* Ca2MgS3 (P-3m1, trigonal): PBEsol formation enthalpy -1.96 eV/atom
* BaAu2SiSe4 (I222, orthorhombic): optB88-vdW formation enthalpy -0.74 eV/atom
* La2Rh2PdGa3 (Amm2, orthorhombic): PET-MAD-S 1.6 (machine-learned potential) formation enthalpy -0.91 eV/atom
* Cs2Mg2Zn6As3P3 (Fmm2), Fmm2 order with 57% unlike pairs: PBEsol formation enthalpy -0.39 eV/atom
* Zr2Si2CGe3 (Cmm2, orthorhombic): LDA (remark: doubtful: it includes the strain energy of another functional's geometry) formation enthalpy 0.09 eV/atom
* Cu4UO5 (I4/m): SevenNet-0+D3(BJ) (machine-learned potential) formation enthalpy -1.27 eV/atom
* Cu2CdTiSe2Te2 (Fmm2): r2SCAN formation enthalpy -0.54 eV/atom
* Fe6Mn3PdNi2 (P4/mmm): SevenNet-0 (machine-learned potential) formation enthalpy -0.01 eV/atom
* InGa2Al3P6 (R3, rhombohedral): PET-MAD-S 1.6+D3(BJ) (machine-learned potential) formation enthalpy -0.58 eV/atom
* HfMoVS6 (P312, trigonal): vdW-DF-C09 formation enthalpy -1.25 eV/atom
* Ti3Cr2 (R-3m, rhombohedral): LDA (remark: doubtful: it includes the strain energy of another functional's geometry) formation enthalpy 0.02 eV/atom
* CaMg2Hf9C3 (P-3m1): PBEsol formation enthalpy -0.21 eV/atom
* CaIn2GeO6 (R3, rhombohedral), R3 configuration, 60% heteroatomic pairs: r2SCAN formation enthalpy -2.08 eV/atom
* Mg2SnO4 (C2/m): MACE-MPA-0+D3(BJ) (machine-learned potential) formation enthalpy -2.45 eV/atom
* W2Ti2S5Se3 (P3m1, trigonal): rev-vdW-DF2 formation enthalpy -0.93 eV/atom
* Ta2W5 (R-3m, rhombohedral): PBEsol formation enthalpy -0.10 eV/atom
* InAl6Sb7 (R3, rhombohedral): HSE06 formation enthalpy -0.28 eV/atom
* LaSn2BiO6 (R-3, rhombohedral): PBEsol formation enthalpy -1.67 eV/atom
* La3Pd4Ag4 (Immm, orthorhombic): HSE06 formation enthalpy -0.61 eV/atom
* YZr3N4 (P6_3/mmc, hexagonal): r2SCAN+SOC formation enthalpy -1.94 eV/atom
* CuAgAl2S3Te (Cm, monoclinic): rMS-RPBEl (remark: doubtful: it includes the strain energy of another functional's geometry) formation enthalpy -0.56 eV/atom
* CuH2OCl (Pmma): HSE06 (remark: doubtful: it relaxed to a cell whose proportions differ from the given one's by over 8%) formation enthalpy -0.79 eV/atom
* Zr4Ir3RhPt4Zn4 (P-43m, cubic): SCAN+rVV10 formation enthalpy -0.83 eV/atom
* YZn2Ga (Cmcm, orthorhombic): r2SCAN formation enthalpy -0.52 eV/atom